DFT results

| Formula | Method | Remark | Total thermal conductivity at 100 K [W/(m K)] | Total thermal conductivity at 150 K [W/(m K)] | Total thermal conductivity at 200 K [W/(m K)] | Total thermal conductivity at 250 K [W/(m K)] | Total thermal conductivity at 400 K [W/(m K)] | Total thermal conductivity at 500 K [W/(m K)] |
|---|---|---|---|---|---|---|---|---|
| amorphous Zr67W28Si5 | r²SCAN | a learned potential made the glass; this method failed its lab check | 2.03 | 2.87 | 3.69 | 4.52 | 7.01 | 8.70 |